{"compound": "a free-standing (011) film of 8 cation layers cut from polar orthorhombic (Pca21) Hf0.5Zr0.5O2", "system": "polar axis c, Hf and Zr in alternate planes, 1×2 cell, with 1 × (O²⁻ added on the positive face and O²⁻ taken off on the negative face) per 75 Å² cell", "method": "r2SCAN+rVV10", "remark": "not checked against measurements; rough, as the bare film leaves this phase", "per-pair energy of adding charges to the surfaces of the bare film (negative means energetically favourable) [eV]": 1.998}
{"compound": "polar o-phase (Pca21) ZrO2 (001) film with 2 layers of metal ions and vacuum on both sides", "system": "2 × (2 F in place of one O) on each side of the 27 Å² cell, polar c-axis, sides named by the as-cut polarization direction", "method": "r2SCAN+rVV10", "remark": "not checked against measurements; the film left that phase as it relaxed, and what it became depends on the search; rough, as the bare film leaves this phase", "ΔE per O → 2 F exchange vs. the bare slab (HF in, H2O out, negative if favorable) [eV]": -2.500}
{"compound": "freestanding GaN thin film with (0001) orientation and 2 cation layers derived from the wurtzite structure (P63mc)", "system": "2×2 cell, with 1 × (N³⁻ added on the positive face and N³⁻ taken off on the negative face) per 35 Å² cell, faces named by its polarization as cut", "method": "r2SCAN+rVV10", "remark": "not checked against measurements; the film left that phase as it relaxed, and what it became depends on the search; the phase may yet survive in DFT; rough, as the bare film leaves this phase", "per-pair energy of adding charges to the surfaces of the bare film (negative means energetically favourable) [eV]": 4.374}
{"compound": "slab model of the tetragonal HfO2 (110) surface (P42/nmc, free-standing, 6 cation layers)", "system": "2 adsorbed NH3 per face per 26 Å² surface unit cell, indices based on a 3.6 × 3.6 × 5.2 Å unit cell", "method": "r2SCAN on r2SCAN+rVV10 geometries", "remark": "not checked against measurements; the film left that phase as it relaxed, and what it became depends on the search; the phase may yet survive in DFT; the bare film was held to its symmetry", "integral adsorption energy per NH3, starting from the uncovered film (negative for exothermic uptake) [eV]": -1.389}